DFT results

| Compound | Case | Method | DOS within ~0.2 eV of E<sub>F</sub> [states/eV per atom] |
|---|---|---|---|
| platinum (Pt) | (3 1 1) face, 3.5 Å thick | r²SCAN | 1.772 |